Simulation summary

LAK on r²SCAN geometries gives a Zn atom (bonded to 4 O; 3.39 Å from the defect) at an O vacancy holding one H (charge -1; as H on metal; the missing O was bonded to 1 In, 1 Ga and 1 Zn; nearest metals Zn at 1.8 Å, In at 1.8 Å, In at 2.8 Å, In at 2.9 Å and Ga at 3.1 Å) in amorphous In-Ga-Zn oxide (In:Ga:Zn = 4:2:3) (remark: such values missed their lab check; a learned potential made the glass; metals trap two of the electrons, and in HSE06 such forms are almost never as stable as charge +1) a ⁶⁷Zn quadrupole coupling C_Q (eQV_zz/h) of 18.4 MHz.
LAK on r²SCAN geometries predicts that a Zn atom (bonded to 4 O at 1.91 to 2.10 Å) in In-Ga-Zn oxide (amorphous, 5:1:6 metal atomic ratio) (no defects, quench #1) (remark: such values missed their lab check; a learned potential made the glass) has a ⁶⁷Zn quadrupole coupling C_Q (eQV_zz/h) of 22.8 MHz.
HSE06 on r²SCAN geometries gives a Zn atom (bonded to 4 O at 1.94 to 2.01 Å) in In-Zn-O in the amorphous phase (In:Zn at. ratio 1:5) (no defects, quench #1) (remark: such values missed their lab check; a learned potential made the glass; the sign means little, as η is near 1) a ⁶⁷Zn quadrupole coupling C_Q (eQV_zz/h) of 16.0 MHz.
LAK on r²SCAN geometries predicts that a Zn atom (bonded to 4 O; 3.68 Å from the defect) at an O vacancy holding two H (charge 0; as two H on metals; the missing O was bonded to 2 Ga and 1 Zn; nearest metals Ga at 1.9 Å, Zn at 2.1 Å, Ga at 2.5 Å, Ga at 3.1 Å and Zn at 3.4 Å) in InGaZnO4 with an amorphous structure (remark: such values missed their lab check; a learned potential made the glass) has a ⁶⁷Zn quadrupole coupling C_Q (eQV_zz/h) of -29.6 MHz.
LAK on r²SCAN geometries gives a Zn atom (bonded to 4 O at 1.92 to 2.02 Å) in In-Ga-Zn oxide (amorphous, 2:2:1 metal atomic ratio) (no defects, quench #8) (remark: such values missed their lab check; a learned potential made the glass) a ⁶⁷Zn quadrupole coupling C_Q (eQV_zz/h) of 15.5 MHz.
DFT-r2SCAN gives a Zn atom (bonded to 4 O; 2.98 Å from the defect) at interstitial H (charge -1; as H on metal; nearest metals Ga at 1.7 Å, Ga at 1.8 Å, In at 2.7 Å, Zn at 3.0 Å and Ga at 3.3 Å) in amorphous In-Ga-Zn oxide (In:Ga:Zn = 2:1:2) (remark: such values missed their lab check; a learned potential made the glass; usually not the lowest form at this charge) a ⁶⁷Zn quadrupole coupling C_Q (eQV_zz/h) of -29.9 MHz and an electric field gradient asymmetry parameter of 0.10.
DFT-r2SCAN predicts that a Zn atom (bonded to 4 O at 1.97 to 2.07 Å) in In-Zn-O in the amorphous phase (In:Zn at. ratio 2:1) (no defects, quench #2) (remark: such values missed their lab check; a learned potential made the glass) has a ⁶⁷Zn quadrupole coupling C_Q (eQV_zz/h) of -17.6 MHz and an electric field gradient asymmetry parameter of 0.12.
DFT-r2SCAN predicts that a Zn atom (bonded to 4 O; 4.00 Å from the defect) at an O vacancy (charge 0; the missing O was bonded to 1 In and 3 Zn; nearest metals Zn at 1.4 Å, Zn at 1.8 Å, In at 2.0 Å, Zn at 2.5 Å and Zn at 3.1 Å) in In-Zn-O in the amorphous phase (In:Zn at. ratio 1:3) (remark: such values missed their lab check; a learned potential made the glass; the structure isn't a minimum in HSE06) has a ⁶⁷Zn quadrupole coupling C_Q (eQV_zz/h) of -12.4 MHz and an electric field gradient asymmetry parameter of 0.89.
HSE06 on r²SCAN geometries predicts that a Zn atom (bonded to 4 O; 3.69 Å from the defect) at an O vacancy holding one H (charge +1; as H on metal; the missing O was bonded to 4 In; nearest metals In at 2.1 Å, In at 2.3 Å, In at 2.3 Å, In at 2.5 Å and Ga at 3.5 Å) in In-Ga-Zn oxide (amorphous, 3:1:2 metal atomic ratio) (remark: such values missed their lab check; a learned potential made the glass; the sign means little, as η is near 1) has a ⁶⁷Zn quadrupole coupling C_Q (eQV_zz/h) of 17.4 MHz.
DFT-r2SCAN gives a Zn atom (bonded to 4 O; 3.77 Å from the defect) (the lower in coupling of 2 such) at an O vacancy (charge 0; the missing O was bonded to 4 Zn; nearest metals Zn at 1.6 Å, Zn at 1.7 Å, Zn at 1.7 Å, Zn at 1.9 Å and Zn at 3.7 Å) in Ga-Zn-O in the amorphous phase (Ga:Zn at. ratio 1:5) (remark: such values missed their lab check; a learned potential made the glass) a ⁶⁷Zn quadrupole coupling C_Q (eQV_zz/h) of -34.4 MHz and an electric field gradient asymmetry parameter of 0.81.
HSE06 on r²SCAN geometries gives a Zn atom (bonded to 3 O; to 4 O without the defect; 2.36 Å from the defect) at an O vacancy holding one H (charge +1; as H on metal; the missing O was bonded to 4 Zn; nearest metals Zn at 1.9 Å, Zn at 2.1 Å, Zn at 2.4 Å, Zn at 2.8 Å and Zn at 2.9 Å) in In-Ga-Zn oxide (amorphous, 1:1:4 metal atomic ratio) (remark: such values missed their lab check; a learned potential made the glass) a ⁶⁷Zn quadrupole coupling C_Q (eQV_zz/h) of 42.9 MHz.
DFT-r2SCAN predicts that a Zn atom (bonded to 5 O at 2.01 to 2.18 Å) in amorphous In-Ga-Zn oxide (In:Ga:Zn = 1:1:2) (defect-free, quenched sample 6) (remark: such values missed their lab check; a learned potential made the glass) has a ⁶⁷Zn quadrupole coupling C_Q (eQV_zz/h) of -9.7 MHz and an electric field gradient asymmetry parameter of 0.73.
HSE06 on r²SCAN geometries gives a Zn atom (bonded to 5 O at 1.97 to 2.47 Å) in In-Ga-Zn oxide (amorphous, 1:3:6 metal atomic ratio) (no defects, quench #1) (remark: such values missed their lab check; a learned potential made the glass) a ⁶⁷Zn quadrupole coupling C_Q (eQV_zz/h) of -22.1 MHz.
DFT-r2SCAN gives a Zn atom (bonded to 4 O; 3.03 Å from the defect) at an O vacancy holding one H (charge +1; as H on metal; the missing O was bonded to 1 In and 3 Zn; nearest metals Zn at 1.9 Å, Zn at 2.0 Å, Zn at 2.2 Å, In at 2.4 Å and Zn at 3.0 Å) in In-Zn-O in the amorphous phase (In:Zn at. ratio 1:1) (remark: such values missed their lab check; a learned potential made the glass) a ⁶⁷Zn quadrupole coupling C_Q (eQV_zz/h) of 19.8 MHz and an electric field gradient asymmetry parameter of 0.54.
HSE06 on r²SCAN geometries gives a Zn atom (bonded to 4 O at 1.91 to 2.11 Å) in amorphous In-Ga-Zn oxide (In:Ga:Zn = 1:3:2) (defect-free, quenched sample 4) (remark: such values missed their lab check; a learned potential made the glass) a ⁶⁷Zn quadrupole coupling C_Q (eQV_zz/h) of 23.6 MHz.
LAK on r²SCAN geometries gives a Zn atom (bonded to 4 O; 3.92 Å from the defect) at interstitial H (charge +1; as a hydroxyl; nearest metals Ga at 2.4 Å, Zn at 2.5 Å, Zn at 2.6 Å, Ga at 2.8 Å and Zn at 3.1 Å) in Ga-Zn-O in the amorphous phase (Ga:Zn at. ratio 1:2) (remark: such values missed their lab check; a learned potential made the glass) a ⁶⁷Zn quadrupole coupling C_Q (eQV_zz/h) of 19.8 MHz.
HSE06 on r²SCAN geometries gives a Zn atom (bonded to 4 O; 3.91 Å from the defect) at an O vacancy (charge +2; the missing O was bonded to 3 In and 1 Zn; nearest metals In at 2.2 Å, In at 2.6 Å, Zn at 2.7 Å, In at 2.7 Å and In at 3.3 Å) in In-Ga-Zn oxide (amorphous, 2:1:1 metal atomic ratio) (remark: such values missed their lab check; a learned potential made the glass; includes a lasting rearrangement of the glass) a ⁶⁷Zn quadrupole coupling C_Q (eQV_zz/h) of 25.2 MHz.
DFT-r2SCAN predicts that a Zn atom (bonded to 5 O; 2.44 Å from the defect) at an O vacancy holding one H (charge +1; as H on metal; the missing O was bonded to 2 In, 1 Ga and 1 Zn; nearest metals In at 2.1 Å, Ga at 2.1 Å, In at 2.2 Å, Zn at 2.4 Å and Zn at 3.4 Å) in In-Ga-Zn oxide (amorphous, 4:1:1 metal atomic ratio) (remark: such values missed their lab check; a learned potential made the glass) has a ⁶⁷Zn quadrupole coupling C_Q (eQV_zz/h) of -36.7 MHz and an electric field gradient asymmetry parameter of 0.77.
LAK on r²SCAN geometries gives a Zn atom (bonded to 4 O at 1.90 to 2.18 Å) in In-Ga-Zn oxide (amorphous, 1:2:1 metal atomic ratio) (no defects, quench #1) (remark: such values missed their lab check; a learned potential made the glass; the sign means little, as η is near 1) a ⁶⁷Zn quadrupole coupling C_Q (eQV_zz/h) of 29.5 MHz.
LAK on r²SCAN geometries gives a Zn atom (bonded to 4 O at 1.89 to 2.01 Å) in In-Zn-O in the amorphous phase (In:Zn at. ratio 5:1) (no defects, quench #2) (remark: such values missed their lab check; a learned potential made the glass) a ⁶⁷Zn quadrupole coupling C_Q (eQV_zz/h) of -14.8 MHz.